Simulation summary

At the rev-vdW-DF2 level, the splitting of surface-bound CH2NH2 into surface-bound CH2NH and one hydrogen adatom on the (001) face of beta-Mo2N terminated by molybdenum and nitrogen shows a nitrogen-hydrogen distance in the activated complex (bond being broken) of 1.49 angstrom, an imaginary frequency of the transition state (magnitude, rigid slab) of 1277 cm-1, a Bader charge on the adsorbate in the transition state (net) of -0.74 e and a ZPE difference between transition state and initial state of -0.24 eV.
According to rev-vdW-DF2, the formation of Ta(HCl)(NH)Cl* from Ta(NH2)Cl2* on the N-terminated (10-11) facet of ε-phase TaN has a nitrogen-hydrogen distance in the activated complex (bond being broken) of 2.39 angstrom, a forming Cl-H bond distance at the TS of 1.31 angstrom, an imaginary frequency of the transition state (magnitude, rigid slab) of 94 cm-1, a Bader charge on the adsorbate in the transition state (net) of -0.21 e and a ZPE difference between transition state and initial state of -0.18 eV.
According to rev-vdW-DF2, the reaction CH2NH* → CH2N* + H* on Al-terminated Al3Ti(110) has a nitrogen-hydrogen distance in the activated complex (bond being broken) of 1.43 angstrom, an imaginary frequency of the transition state (magnitude, rigid slab) of 1192 cm-1, a Bader charge on the adsorbate in the transition state (net) of -1.92 e and a ZPE difference between transition state and initial state of -0.20 eV.
According to rev-vdW-DF2, the elementary step CHCHNH2* → CHCHNH* + H* at the Al/Ni-terminated (110) surface of NiAl has a nitrogen-hydrogen distance in the activated complex (bond being broken) of 1.37 angstrom, an imaginary frequency of the transition state (magnitude, rigid slab) of 1063 cm-1, a Bader charge on the adsorbate in the transition state (net) of -0.95 e and a ZPE difference between transition state and initial state of -0.19 eV.
According to rev-vdW-DF2, the elementary step CH3C(CH3)NH* → CH3C(CH3)N* + H* at the N/Ti-terminated (100) surface of TiN has a nitrogen-hydrogen distance in the activated complex (bond being broken) of 1.46 angstrom, an imaginary frequency of the transition state (magnitude, rigid slab) of 872 cm-1, a Bader charge on the adsorbate in the transition state (net) of -0.15 e and a ZPE difference between transition state and initial state of -0.19 eV.
At the rev-vdW-DF2 level, the step NH* + O* → OH* + N* on the (321) facet of Mo shows a nitrogen-hydrogen distance in the activated complex (bond being broken) of 1.37 angstrom, a forming H-O bond distance at the TS of 1.20 angstrom, an imaginary frequency of the transition state (magnitude, rigid slab) of 1369 cm-1, a Bader charge on the adsorbate in the transition state (net) of -1.85 e and a ZPE difference between transition state and initial state of -0.12 eV.
According to rev-vdW-DF2, the reaction NH* → H* + N* on Si/Ti-terminated C54-TiSi2(131) (axes a < b < c) has a nitrogen-hydrogen distance in the activated complex (bond being broken) of 1.40 angstrom, an imaginary frequency of the transition state (magnitude, rigid slab) of 1383 cm-1, a Bader charge on the adsorbate in the transition state (net) of -1.67 e and a ZPE difference between transition state and initial state of -0.15 eV.
At the rev-vdW-DF2 level, the elementary step NHN* + * → N2* + H* on Ru(10-11) shows a nitrogen-hydrogen distance in the activated complex (bond being broken) of 1.44 angstrom, an imaginary frequency of the transition state (magnitude, rigid slab) of 1157 cm-1, a Bader charge on the adsorbate in the transition state (net) of -0.84 e and a ZPE difference between transition state and initial state of -0.18 eV.
According to rev-vdW-DF2, the reaction NH* → H* + N* on Ir(111) has a nitrogen-hydrogen distance in the activated complex (bond being broken) of 1.41 angstrom, an imaginary frequency of the transition state (magnitude, rigid slab) of 1204 cm-1, a Bader charge on the adsorbate in the transition state (net) of -0.58 e and a ZPE difference between transition state and initial state of -0.17 eV.
According to rev-vdW-DF2, the hydrogen-transfer step NH3* + Me-amd* → NH2* + HMe-amd* over Rh(111) (HMe-amd: N,N'-dimethylacetamidine, Me-amd: N,N'-dimethylacetamidinate) has a nitrogen-hydrogen distance in the activated complex (bond being broken) of 1.42 angstrom, a forming N-H bond distance at the TS of 1.21 angstrom, an imaginary frequency of the transition state (magnitude, rigid slab) of 894 cm-1, a Bader charge on the adsorbate in the transition state (net) of -0.44 e and a ZPE difference between transition state and initial state of -0.14 eV.
According to rev-vdW-DF2, the reaction NH3* + Br* → NH2* + HBr* on Al/Sc-terminated Al3Sc(111) has a nitrogen-hydrogen distance in the activated complex (bond being broken) of 1.80 angstrom, a forming H-Br bond distance at the TS of 1.53 angstrom, an imaginary frequency of the transition state (magnitude, rigid slab) of 163 cm-1, a Bader charge on the adsorbate in the transition state (net) of -0.86 e and a ZPE difference between transition state and initial state of -0.15 eV.